Calculated properties

crystal  symmetry  theory  longitudinal modulus used as AMSET input [GPa]
Ga3O3(AsO4)  R3m  strained cells' stresses (r2SCAN)  249
CdIn2GeN4  I-42m  strained cells' stresses (r2SCAN)  234